Compound, Space group, Case, Functional, Result
NiAl, "Pm-3m, #221", "ledge along [011] on the (100) surface terminated by the Al layer, unreconstructed, one layer high, from the vicinal (5 -1 1) surface with terraces 10.1 Å wide, lowest-energy edge termination in PBEsol at midway chemical potentials, whose least coordinated atom is Al with 7 neighbours, with 1 fewer Al atom per period than the crystal and its terraces would have, for the Ni atom with 12 neighbours within 2.98 Å", DFT (PBEsol), outward displacement from the bulk site (normal to the vicinal surface) 0.02 Å; mean change in its bond lengths from the bulk -0.7 %; centre of its occupied d states (relative to the Fermi level) -2.30 eV
Cu, "Fm-3m, #225", "kink on the close-packed B-type step (triangular microfacet) on the (111) surface, unreconstructed, from the vicinal (13 15 7) surface with kinks 8.8 Å apart and terraces 7.3 Å wide, for the Cu atom with 10 neighbours within 3.03 Å", DFT (PBEsol), outward displacement from the bulk site (normal to the vicinal surface) 0.04 Å; mean change in its bond lengths from the bulk -0.3 %; centre of its occupied d states (relative to the Fermi level) -2.69 eV
TiN, "Fm-3m, #225", "ledge along [011] on the (100)-oriented surface, unreconstructed, one layer high, from the vicinal (3 -1 1) surface with terraces 4.5 Å wide, lowest-energy edge termination in PBEsol at midway chemical potentials, whose least coordinated atom is N with 3 neighbours, with 0.5 more N atoms per period than the crystal and its terraces would have, for the Ti atom with 5 neighbours within 2.53 Å", DFT (PBEsol), outward displacement from the bulk site (normal to the vicinal surface) -0.10 Å; mean change in its bond lengths from the bulk -4.2 %; centre of its occupied d states (relative to the Fermi level) -3.79 eV
Si, "Fd-3m, #227", "(210) surface plane, 18.2 Å slab, relaxed in the 1×1 cell, cut between atomic planes 0.61 Å apart, for the Si atom 1.61 Å below the outermost atom", r2SCAN meta-GGA, outward displacement from the bulk site 0.08 Å; lateral displacement from the bulk site 0.07 Å; Bader charge 0.06 e; shortest Si-Si distance 2.365 Å